## amorphous InGaZnO4 of low density (5.24 g/cm³), O atom (bonded to 1 In, 1 Ga and 1 Zn; to 2 In and 1 Ga without the defect; 3.21 Å from the defect) at interstitial H (charge -1; as a hydroxyl; nearest metals Zn at 2.4 Å, Zn at 2.5 Å, Zn at 2.6 Å, In at 3.1 Å and Ga at 3.3 Å)
r²SCAN results
remark: such values missed their lab check; a learned potential made the glass; metals trap two of the electrons, and in HSE06 such forms are almost never as stable as charge +1; includes a lasting rearrangement of the glass
quadrupole coupling C_Q of ¹⁷O: 5.09 MHz
field-gradient asymmetry η: 0.39

## clean Si(001)-2×1, band of the symmetric Si-Cl stretch of Cl bonded to Si (one mode per cell) at the reacting site after the step SiH2Cl2(g) → SiHCl2* + H* (at the two atoms of one dimer (bare Si and bare Ge)), 2.4 nm² cell
r2SCAN+rVV10 results
remark: the product may have lower forms
mean length of the stretching bonds: 2.050 Å
Cartesian force constant between the bond's two atoms (along the bond): 14.9 eV/Å²
share of the named motion in the band: 73 %